crystal, case, theory, remark, standard ΔG at 25 °C [kJ mol⁻¹]
"the aqueous conversion of [Co(C3H2O4)(H2O)4] (octahedral, quartet, ligand bound by 2 carboxyl O) to [Co(C3H2O4)(H2O)5] (octahedral, quartet, ligand bound by 1 carboxyl O)", "balanced by liquid water; ligand, in any protonation state: malonate", PBE0-D3(BJ)/SMD//B3LYP-D4 with no outer waters, not checked against measurements, 20.6
"the aqueous conversion of [WO2(OH)(H2O)3]⁺ (distorted octahedral, singlet) to [WO(OH)3(H2O)2]⁺ (octahedral, singlet)", balanced by liquid water, r2SCAN-D4/SMD//B3LYP-D4 with no outer waters, not checked against measurements, -6.1
"the aqueous conversion of [CdF(OH)(H2O)3] (distorted trigonal bipyramidal, singlet) to [CdF(OH)(H2O)2] (tetrahedral, singlet)", balanced by liquid water, r2SCAN-D4/SMD//B3LYP-D4 with no outer waters, not checked against measurements; a structure keeps a stray imaginary mode, 3.3
"aqueous conversion of [RuO(HO2)2(O2)(H2O)] (trigonal bipyramidal, triplet, ligand bound by 3 O, protonated at O ×2) to [RuO(HO2)2(O2)] (trigonal bipyramidal, singlet, ligand bound by 4 O, protonated at O ×2)", "balanced by liquid water; ligand, in any protonation state: peroxide", r2SCAN-D4/SMD//B3LYP-D4 with no outer waters, "not checked against measurements; a ligand is largely a radical, so the oxidation state is only formal", -30.8
"the aqueous conversion of [Fe(NH3)5(H2O)]³⁺ (octahedral, doublet) to [Fe(NH3)5(H2O)]³⁺ (octahedral, sextet)", -, ωB97M-V/SMD//B3LYP-D4 with no outer waters, not checked against measurements, -6.8
"aqueous conversion of [Cu(C2H2N3)(H2O)4]⁺ (square pyramidal, doublet, ligand bound by 1 ring N) to [Cu(C2H2N3)(H2O)3]⁺ (square planar, doublet, ligand bound by 1 ring N)", "balanced by liquid water; ligand, in any protonation state: 1,2,3-triazole", LC-ωPBE-D3(BJ)/SMD//B3LYP-D4 with no outer waters, not checked against measurements, 6.4
"aqueous conversion of [Hg(C2H3N3)(H2O)5]²⁺ (octahedral, singlet, ligand bound by 1 ring N, protonated at ring N) to [Hg(C2H3N3)(H2O)4]²⁺ (trigonal bipyramidal, singlet, ligand bound by 1 ring N, protonated at ring N)", "balanced by liquid water; ligand, in any protonation state: 1,2,4-triazole", PBE0-D3(BJ)/SMD//B3LYP-D4 with no outer waters, not checked against measurements, -2.8
"aqueous conversion of [Ce(NH2O)(H2O)6]²⁺ (dodecahedral, doublet, ligand bound by 1 O on N and 1 amine N) to [Ce(NH2O)(H2O)7]²⁺ (capped square antiprismatic, doublet, ligand bound by 1 O on N and 1 amine N)", "balanced by liquid water; ligand, in any protonation state: hydroxylamine", ωB97M-V/SMD//B3LYP-D4 with 12 explicit outer waters and a learned potential's vibrations, not checked against measurements; unsure by about 10 kJ/mol, 3.0